We ran MACE-MPA-0 (machine-learned potential) on rhombohedral Cr2GaN (R3m) and found that its enthalpy of formation is -0.3 eV atom⁻¹.